Calculated properties

Task: estimate the hybrid DFT (HSE06) result for Nb2Al in Fmmm.
Answer: N(E) within ~0.2 eV of EF 0.524 states/eV per atom and ⟨vF⟩ 5.620 10⁵ m/s

Q: What does DFT (PBEsol) give for YTiPO in P4/nmm?
A: The computed VBM–CBM gap is 0.00 eV.

Task: estimate the DFT (r2SCAN) result for Sc2InYN4 in P4mm.
Answer: harmonic average of the effective mass of holes over crystal directions 0.415 m_0

Q: What does hybrid DFT (HSE06) give for In5GaP4Sb2 in C222 (uniaxial [010] strain of -0.5%)?
A: The first-shell In bond distance (max.) is 2.768 angstrom and the mean lateral strain ε_lat is 0.166 %.